Calculated properties

According to r2SCAN+rVV10, Tl4Ca3O9 [C2/m] has a calculated band gap Eg of 0.9 eV.
According to hybrid DFT (HSE06), ZnThN2 [P3m1] has a calculated band gap Eg of 2.7 eV.
According to G₀W₀@r2SCAN, AgTe3 [R-3m] has an inelastic lifetime τ of 2 eV electrons in the G0W0 approximation of 3.1 fs, a G0W0 electron inelastic scattering length at 2 eV of 1.9 nm, a G0W0 electron inelastic scattering length at 5 eV of 2.0 nm, a G0W0 quasiparticle lifetime of holes 2 eV below the Fermi level of 6.6 fs and a hole IMFP at 2 eV (G0W0) of 5.7 nm.
At the HSE06+D3 level, AgAlGe2P4 [I-42m] shows a calculated direct band gap of 0.94 eV, a calculated Eg (with SOC) of 0.83 eV, a mass per unit volume of 4.21 g/cm3 and an energy relative to competing phases of 75 meV/atom.
At the Boltzmann equation in PET-MAD, on a structure that the potential relaxed and DFT didn't level, Ag3Cu6Cd3SnAs3S13 [R3] (temperature: 300) shows a MLIP-BTE average phonon linewidth normalized by frequency at 300 K of 13.86 %.
According to DFT (r2SCAN), CaLa2Ga4As4O2 [P-3m1] (temperature: 300) has a phonon thermal conductivity κph in the direction where it is highest, from the Boltzmann equation with r2SCAN at 300 K of 8.51 W/mK, a lattice contribution to the thermal conductivity at 300 K (directional average, single isotope per element, r2SCAN + BTE) of 7.26 W/mK, a four-phonon contribution to the total scattering rate of heat-carrying phonons at 300 K (BTE, r2SCAN) of 4.8 %, a Λ at κ_cum/κL = 0.5 (r2SCAN phonon BTE, 300 K) of 38.0 nm, a r2SCAN-BTE κl ∥ a at 300 K of 8.51 W/mK and a κL along b at 300 K (r2SCAN, phonon BTE) of 8.51 W/mK.
According to DFT (r2SCAN), YBiHf2O7 [Cc] (remark: with spin-orbit coupling) has an energy relative to competing phases of 32 meV/atom.
According to DFT (r2SCAN), K2SiS4 [P-1] has a bulk modulus B0 of 15 GPa.
According to DFT (r2SCAN), Ba3GaN3 [R-3c] has a mass per unit volume of 5.44 g/cm3 and an E_coh per atom of 3.95 eV atom⁻¹.
According to DFT (r2SCAN), ScZrPd6 [P4/mmm] (spin-orbit: if heavy) has a phonon-limited resistivity at 300 K along the most conductive direction (r2SCAN, with any spin-orbit correction) of 6.29 μΩ cm, a resistivity anisotropy ρ_max/ρ_min (r2SCAN, with any spin-orbit correction) of 1.25, a r2SCAN Ziman electron-phonon resistivity at 77 K, SOC-corrected where applicable of 0.95 μΩ cm, a temperature coefficient of the phonon-limited resistivity at 300 K (r2SCAN, with any spin-orbit correction) of 0.366 % per K, a Drude relaxation time at 300 K of 47.2 fs and a plasma energy ħω_p (r2SCAN) of 3.92 eV.
According to Boltzmann equation in PET-MAD, on a structure that the potential relaxed and DFT didn't, CaMg2P2 [P-3m1] (temperature: 300) has an average phonon thermal conductivity at 300 K from Boltzmann transport with an ML potential of 8.04 W/mK, a largest eigenvalue of the κl tensor at 300 K (MLIP + BTE) of 8.56 W/mK, a MLIP-BTE phonon thermal conductivity at 300 K, minimised over all directions of 7.01 W/mK, a ratio of maximum to minimum directional lattice thermal conductivity at 300 K from the Boltzmann transport equation with a machine learning interatomic potential of 1.22, an average lattice thermal conductivity without isotope scattering at 300 K from the Boltzmann transport equation with a machine-learned interatomic potential of 8.24 W/mK and a MLIP-BTE average phonon linewidth normalized by frequency at 300 K of 1.15 %.
At the r2SCAN+DMFT at 600 K level, 3C-BaRuO3 (double counting: following, bands: r2scan, kelvin: 600) shows a resistivity change with the assumed scattering rate scaled by 0.1 of 30 % and a κel (DMFT, PM phase, T = 600 K) of 7.7 W/mK.